Simulation summary

Compound  Functional  Zero-field splitting D [MHz]
+1 charge state of ClV with tin in a side position and germanium in a back position in 3C-SiC strained by (+0.83, +2, −2)%  PBE spin-spin tensor  1498